First-principles data

We ran r2SCAN meta-GGA on marcasite-type cobalt diselenide and found that its nearest-neighbour bond length d(Co–Se) is 2.42 angstrom. We ran r2SCAN+rVV10 on orthorhombic silicon diphosphide [Pnma] and found that its nearest-neighbour bond length d(Si–P) is 2.24 angstrom and its d_NN(P–P) is 2.26 angstrom. We ran r2SCAN meta-GGA on tetragonal CuAlSiSe₄ [I4̄] and found that its nearest-neighbour bond length d(Si–Se) is 2.29 angstrom, its nearest-neighbour bond length d(Al–Se) is 2.41 angstrom and its nearest-neighbour bond length d(Cu–Se) is 2.42 angstrom. When monoclinic Si₂TeSe₃ [Cm] is calculated with r2SCAN+rVV10, the nearest-neighbour bond length d(Si–Se) is 2.29 angstrom and the nearest-neighbour bond length d(Si–Te) is 2.50 angstrom. When triclinic CoSb₂O₃Br₂ [P1̄] is calculated with r2SCAN+U+rVV10, the nearest-neighbour bond length d(Co–O) is 2.00 angstrom, the nearest-neighbour bond length d(Sb–O) is 2.01 angstrom, the nearest-neighbour bond length d(Co–Br) is 2.53 angstrom and the nearest-neighbour bond length d(Sb–Br) is 2.81 angstrom. When orthorhombic Zr₃As₂ [Pnma] is calculated with r2SCAN meta-GGA, the nearest-neighbour bond length d(Zr–As) is 2.70 angstrom. We ran r2SCAN+rVV10 on monoclinic C₄H₈BNaO₄ [C2/c] and found that its nearest-neighbour bond length d(H–C) is 1.09 angstrom, its nearest-neighbour bond length d(C–O) is 1.42 angstrom, its nearest-neighbour bond length d(B–O) is 1.46 angstrom and its nearest-neighbour bond length d(Na–O) is 2.34 angstrom. When Cs2AgF4 [Cmce] is calculated with r2SCAN meta-GGA, the nearest-neighbour bond length d(Ag–F) is 2.10 angstrom and the nearest-neighbour bond length d(Cs–F) is 2.98 angstrom. We ran r2SCAN+rVV10 on rhombohedral HgIn₄As₄Se [R3m] and found that its nearest-neighbour bond length d(Hg–As) is 2.56 angstrom, its nearest-neighbour bond length d(In–Se) is 2.60 angstrom and its nearest-neighbour bond length d(In–As) is 2.63 angstrom. When trigonal BaPdTeO₆ [P312] is calculated with r2SCAN meta-GGA, the nearest-neighbour bond length d(Te–O) is 1.94 angstrom, the nearest-neighbour bond length d(Pd–O) is 2.01 angstrom and the nearest-neighbour bond length d(Ba–O) is 2.68 angstrom. When Cr5Ge3 [I4/mcm] is calculated with r2SCAN meta-GGA, the d_NN(Cr–Cr) is 2.48 angstrom, the d_NN(Ge–Ge) is 2.48 angstrom and the nearest-neighbour bond length d(Cr–Ge) is 2.56 angstrom. We ran r2SCAN meta-GGA on tetragonal Cs₂Th(AsO₄)₂ [I4₁/amd] and found that its nearest-neighbour bond length d(As–O) is 1.69 angstrom, its nearest-neighbour bond length d(Th–O) is 2.36 angstrom and its nearest-neighbour bond length d(Cs–O) is 3.01 angstrom. We ran r2SCAN meta-GGA on tetragonal AgCuIn₂S₄ [I4̄2m] and found that its nearest-neighbour bond length d(Cu–S) is 2.30 angstrom, its nearest-neighbour bond length d(In–S) is 2.49 angstrom and its nearest-neighbour bond length d(Ag–S) is 2.55 angstrom. When rhombohedral germanium triphosphide (GeP₃) [R3̄m] is calculated with r2SCAN meta-GGA, the d_NN(P–P) is 2.22 angstrom and the nearest-neighbour bond length d(Ge–P) is 2.46 angstrom. When trigonal Hf₂TiC₃ [P3̄m1] is calculated with r2SCAN meta-GGA, the nearest-neighbour bond length d(Ti–C) is 2.23 angstrom and the nearest-neighbour bond length d(Hf–C) is 2.29 angstrom. We ran r2SCAN meta-GGA on CrB-type YbSi and found that its d_NN(Si–Si) is 2.44 angstrom and its nearest-neighbour bond length d(Yb–Si) is 2.98 angstrom. We ran r2SCAN meta-GGA on BaErCuS3 [Cmcm] and found that its nearest-neighbour bond length d(Cu–S) is 2.32 angstrom, its nearest-neighbour bond length d(Er–S) is 2.68 angstrom and its nearest-neighbour bond length d(Ba–S) is 3.14 angstrom. We ran r2SCAN meta-GGA on HoPS [Pnma] and found that its d_NN(P–P) is 2.24 angstrom and its nearest-neighbour bond length d(Ho–S) is 2.72 angstrom. We ran r2SCAN meta-GGA on Mg4IrPdSi2 [P-6m2] and found that its nearest-neighbour bond length d(Ir–Si) is 2.44 angstrom, its nearest-neighbour bond length d(Pd–Si) is 2.44 angstrom, its d_NN(Mg–Mg) is 2.80 angstrom and its nearest-neighbour bond length d(Mg–Pd) is 2.84 angstrom. We ran r2SCAN+U on tetragonal Cu₂NiO₄ [I4₁/a] and found that its nearest-neighbour bond length d(Cu–O) is 1.83 angstrom and its nearest-neighbour bond length d(Ni–O) is 2.05 angstrom. When SrBON [P21/c] is calculated with r2SCAN meta-GGA, the nearest-neighbour bond length d(B–O) is 1.40 angstrom, the nearest-neighbour bond length d(B–N) is 1.45 angstrom and the nearest-neighbour bond length d(Sr–O) is 2.44 angstrom. When rhombohedral Mn₂AlCr₃S₈ [R3̄m] is calculated with r2SCAN meta-GGA, the nearest-neighbour bond length d(Mn–S) is 2.38 angstrom, the nearest-neighbour bond length d(Al–S) is 2.41 angstrom and the nearest-neighbour bond length d(Cr–S) is 2.42 angstrom. When cubic ZnCoAl₄O₈ [F4̄3m] is calculated with r2SCAN+U, the nearest-neighbour bond length d(Al–O) is 1.91 angstrom, the nearest-neighbour bond length d(Zn–O) is 1.95 angstrom and the nearest-neighbour bond length d(Co–O) is 1.96 angstrom. We ran r2SCAN+U on rhombohedral ScTiO₃ [R3̄] and found that its nearest-neighbour bond length d(Ti–O) is 2.03 angstrom and its nearest-neighbour bond length d(Sc–O) is 2.06 angstrom.